Computed values

We ran TM on the (110) surface of Ra2LaOsO6 (space group Fm-3m) (12.2 Å film) (remark: not the ground state; doubtful: it includes the strain energy of another functional's geometry) and found that its surface energy γ is 1.29 J/m^2.
We ran SCAN+rVV10 on a (010) slab of PbSn2Te3 (lead tin telluride) (space group Immm) (slab thickness = 6.3 Å) (remark: doubtful: it includes the strain energy of another functional's geometry) and found that its surface energy γ is 0.24 J/m^2.